We ran r²SCAN on a Zn atom (bonded to 5 O; 2.90 Å from the defect) at an O vacancy holding one H (charge +1; as H on metal; the missing O was bonded to 3 In and 1 Zn; nearest metals In at 2.0 Å, In at 2.4 Å, In at 2.5 Å, Zn at 2.9 Å and In at 3.4 Å) in amorphous mixed oxide of indium, gallium and zinc in the atomic proportions 5:1:3 (remark: such values missed their lab check; a learned potential made the glass; the structure isn't a minimum in HSE06; the sign means little, as η is near 1) and found that its ⁶⁷Zn C_Q is -29.1 MHz and its electric-field-gradient (EFG) asymmetry η is 0.91.

When a Hf atom (bonded to 4 Br, and to 2 O of the surface) of intact adsorbed HfBr4 on α-cristobalite SiO2(101) with 4.9 single silanols per nm² (coverage 0.61 per nm²) is calculated with r2SCAN+rVV10, the shortest Hf-Br bond distance is 2.46 angstrom, the length of the longest hafnium–bromine bond is 2.59 angstrom, the shortest Hf–O bond length to the surface is 2.26 angstrom, the distance from Hf to the farthest surface O atom bonded to it is 2.47 angstrom and the height z (z = 0 at the top heavy atom of the adsorbate-free surface) is 1.6 angstrom.

We ran B2GP-PLYP-D3(BJ)//ωB97X-D3(BJ) on the gas-phase electron-impact dissociative ionization Te(CF3)Cl + e⁻ → CF3⁺ + TeCl + 2e⁻ (remark: not checked against measurements) and found that its thermochemical threshold at 0 K is 11.06 eV.

We ran r2SCAN ΔSCF on HSE06 geometries on a Zn atom (bonded to 4 O at 1.97 to 2.06 Å; 2.5 Å from the defect's centre; 2.1 Å into the amorphous InGaZnO4 from the interface) at interstitial H (charge +1; 0.1 Å into the amorphous InGaZnO4 from the interface) in a stack of a-SiO2/a-InGaZnO4 stack (model 2) (remark: atoms' shifts narrowly missed their lab check; one small model of the interface) and found that its change in the same atom's Zn 2p binding energy on introducing the defect is 0.90 eV.

We ran r2SCAN+rVV10//rev-vdW-DF2 on cyclo[C(C)CCHCHCHCH] adsorbed on Mo(110) (remark: the same calculation in rev-vdW-DF2 missed its lab check) and found that its formation energy (reference species: CH4(g), H2(g)) is 6.89 eV.

When silicon-on-nickel-site plus nickel monovacancy pair in cubic trinickel silicide (space group Pm-3m) is calculated with GGA-PBEsol (remark: not checked against measurements), the binding energy E_b (positive means attraction) for Ni vacancy and Si on Ni's site is 0.13 eV.

We ran scalar-relativistic r2SCAN on the isolated neutral Rb–Mo diatomic system (lowest-energy state found, with respect to the isolated atoms) (remark: not checked against measurements) and found that its E_int at R = 0.3 Å is 9621.5 eV, its E_int at R = 0.4 Å is 4533.7 eV, its E_int at R = 0.45 Å is 3279.2 eV, its E_int at R = 0.5 Å is 2340.1 eV, its E_int at R = 0.6 Å is 1278.4 eV and its E_int at R = 0.7 Å is 764.5 eV.

We ran HSE06 ΔSCF on r2SCAN+rVV10 geometries on an O atom (bonded to C and Hf) of intact adsorbed Hf(OMe)4 on hydroxylated monoclinic HfO2(-111) surface (2.3 terminal OH/nm², 2.3 bridging OH/nm²) (adsorbed at an areal density of 0.76/nm²) (remark: its lab check passed, but had no case like this; a bond of the surface opens) and found that its O 1s core-level binding energy (CLBE, from the surface's pre-adsorption vacuum level, aligned to one measured peak) is 536.53 eV and its O 1s core-level shift with respect to the substrate line is 1.34 eV.

When the isolated neutral B–Xe diatomic system (lowest-energy state found, with respect to the isolated atoms) is calculated with scalar-relativistic Hartree-Fock (remark: not checked against measurements), the E_int at R = 1 Å is 69.97 eV, the E_int at R = 1.1 Å is 48.22 eV, the E_int at R = 1.2 Å is 32.99 eV, the E_int at R = 1.3 Å is 22.46 eV, the E_int at R = 1.4 Å is 15.31 eV and the E_int at R = 1.5 Å is 10.52 eV.

When Na_{i} in monoclinic ordered In0.125Al0.875N (space group Cm) (alloy with an ordered atomic arrangement) is calculated with HSE (remark: a lower state may be missing; this method missed its lab check), the highest stable charge q is 1 e and the lowest stable charge state is 0.00 e.

We ran binary-encounter-Bethe (BEB) theory on Hartree-Fock orbitals with an ωB97M-V threshold on gaseous Sn(NMe2)4 (name: tetrakis(dimethylamido)tin (TDMASn)) (remark: not checked against measurements) and found that its σ_ion (total, electron impact, 8 eV) is 0.135 Å², its σ_ion (total, electron impact, 10 eV) is 1.03 Å², its σ_ion (total, electron impact, 12 eV) is 2.28 Å², its σ_ion (total, electron impact, 15 eV) is 4.96 Å², its σ_ion (total, electron impact, 20 eV) is 12.1 Å² and its σ_ion (total, electron impact, 30 eV) is 23.1 Å².

When Er_{Al} in w-aluminum nitride (defect charge q = 0, n_def = 1 × 10^20 cm^-3, orientation-averaged) is calculated with PBEsol (partly with r2SCAN force constants) + T-matrix and Boltzmann transport (remark: the same calculation in r2SCAN missed its lab check), the phonon thermal conductivity at 200 K is 132 W/m-K, the phonon thermal conductivity at 400 K is 87.6 W/m-K and the phonon thermal conductivity at 600 K is 64.9 W/m-K.

We ran transition-state theory on r2SCAN+rVV10 on HfCl4 adsorbed on a full inhibitor layer of butanethiol (bound by BuSH → C4H9S* + ½ H2; 5.7 per nm²), less one molecule per cell, on clean Ru(0001) (cell footprint 1.57 nm²) (remark: not checked against measurements; with estimated vibrations) and found that its common logarithm of k_des in s⁻¹ for the molecularly adsorbed species leaving intact at 150 °C is 12.7.

We ran scalar-relativistic MP2 on the isolated neutral Ga–Cs diatomic system (lowest-energy state found, with respect to the isolated atoms) (remark: not checked against measurements) and found that its E_int at R = 2.8 Å is -0.157 eV.

We ran r2SCAN-D4/SMD//B3LYP-D4 with 12 explicit outer waters on the aqueous equilibrium [Ti(OH)4(H2O)2] + C6H5NO2 ⇌ [Ti(C6H4NO2)(OH)3(H2O)] + 2 H2O (ligand, in any protonation state: picolinate) (remark: not checked against measurements, and ωB97M-V/SMD's mean absolute error on binding constants is 1.8 log units) and found that its log K_eq at 25 °C is 9.0.

We ran r²SCAN on H_{i} in hexagonal lanthanum oxide (space group P-3m1) (in the lowest-lying minimum on its diffusion path) (remark: a rival form or path lies close; not checked against measurements) and found that its defect relaxation volume in charge state +1 at E_F = E_VBM is 5.9 Å^3 and its relaxation volume for q = +1, E_F at the CBM is 6.2 Å^3.

We ran PBEsol + transition-state theory with r2SCAN vibrations on the silicon vacancy on the (11-20)-oriented surface of C40-structured NbSi2 terminated by both Nb and Si atoms (unreconstructed, termination with the lowest surface energy) (remark: the same calculation in r2SCAN missed its lab check on pure metals' adatoms; its lowest form is Si vacancy plus Si on Nb's site plus Nb on Si's site; a lower path may exist; this ideal face wouldn't be stable in equilibrium) and found that its log10[D_d (cm²/s)] across [001] at T = 300 °C is -14.0, its log10 surface mass diffusivity δD [cm³/s], stoichiometric crystal, across [001], 100 °C is -46.1, its log10 surface mass diffusivity δD [cm³/s], stoichiometric crystal, across [001], 300 °C is -33.1 and its log10 surface mass diffusivity δD [cm³/s], stoichiometric crystal, across [001], 400 °C is -29.4.

When aqueous C2H8N2 (singlet; ligand, in any protonation state: ethylenediamine) is calculated with B3LYP-D4/C-PCM with 12 explicit outer waters (remark: a structure keeps a stray imaginary mode), the mean number of H-bonds donated by the solute to the outer waters is 0.7 and the average hydrogen-bond number ⟨N_HB⟩ (donor: outer waters, acceptor: solute) is 2.

We ran ωB97M-V//ωB97X-D3(BJ) on the gas-phase dissociation Mo(EtCp)(CO)(NO)⁻ → Mo(CO)(NO) + EtCp⁻ (remark: not checked against measurements; the double hybrid and the other functionals disagree; a ground state's spin is unsure) and found that its D(0 K) is 4.38 eV.

When an O atom (bonded to 3 Al at 1.81 to 1.97 Å; 3.2 Å into the amorphous Al2O3 from the interface at the N face (000-1) of Al0.25Ga0.75N) in a stack of Al2O3 on Al0.25Ga0.75N(0001) is calculated with HSE (remark: one small model of the interface; the glass has partly ordered), the IAO-derived net atomic charge q(O) in the ground state is -0.89 e.

We ran PBE0-D3(BJ) on r2SCAN+rVV10 geometries on one H2 molecule in methylated silica glass (SiCOH) with three Si atoms for every two methyl groups (simulation cell Si27C18O45H54) (energetically preferred site in one glass model, centered 2.75 Å from the nearest atom of the unperturbed network, closest approach H–H at 2.59 Å) (remark: not checked against measurements; the glass is a bond-switching model) and found that its E(host + dissolved gas) − E(host) − E(free gas) is -0.11 eV.

When an N atom (in F2N; bonded to 2 F, and to Ge of the surface) of reacted NF3 (split into F2N (on Ge) and F (on Ge)) on adsorbate-free Ge(100) with buckled Ge-Ge dimers in a p(2×2) arrangement (adsorbed at an areal density of 0.78/nm²) is calculated with r2SCAN on r2SCAN+rVV10 geometries (remark: other products may be lower), the ground-state q_Bader(N) is 0.15 e.

We ran PBEsol + Landauer transport on Al substituting for Ni at the asymmetric 52.2° grain boundary (3 -4 0)/(2 -11 10) (Σ75) in CsCl-type NiAl (lowest arrangement found, 6.5 antisite atoms per nm²) (remark: the same calculation in r2SCAN missed its lab check on pure metals' clean boundaries; includes any change in the boundary's own structure; may depend on the cell's size; may not be converged) and found that its ΔRA relative to the clean boundary is 0.246 fΩ m².

When *CH2CCCHCHC → *CHCCCHCHC + *H on the Ni/Si-terminated NiSi(111) facet is calculated with rev-vdW-DF2, the TS C···H distance (bond cleavage) is 1.62 angstrom, the TS imaginary mode frequency with a frozen slab (absolute value) is 1079 cm⁻¹, the Bader charge on the adsorbate in the transition state (net) is -3.58 e and the ZPE difference between transition state and initial state is -0.17 eV.